| formula | symmetry | theory | formation energy [eV/atom] |
|---|---|---|---|
| tetragonal ordered LaP0.5Sb0.5 | P4/mmm | TM | -1.36 |